Calculated properties

Compound, Space group, measured, Method, Result
NiPdGe, P-62m, "NiPdGe (PbFCl type, P4/nmm): density 9.74 g/cm³ (X-ray density, X-ray diffraction)", r2SCAN, ρ_calc 9.84 g/cm^3; formation energy with respect to competing phases 42 meV atom⁻¹; energy of cohesion 4.61 eV atom⁻¹; total density of states (TDOS) at E_F 0.26 per eV per atom
BaSc3InON, P4/nmm, -, r2SCAN, ρ_calc 4.91 g/cm^3; energy of cohesion 5.12 eV atom⁻¹; total density of states (TDOS) at E_F 0.374 per eV per atom
barium pyroborate (Ba2B2O5), "P-1, no. 2", -, PBEsol, ρ_calc 4.45 g/cm^3; formation energy with respect to competing phases 15 meV atom⁻¹
Zr5In12Sn3, I4/m, -, LDA, ρ_calc 8.59 g/cm^3; formation energy with respect to competing phases 17 meV atom⁻¹; total density of states (TDOS) at E_F 0.23 per eV per atom